Formula & Symmetry & Method & Computed electronic band gap from the Lebeda–Aschebrock–Kümmel (LAK) meta-GGA [eV] \\
\hline
Y3Bi5Se12 & Cm & LAK & 1.58 \\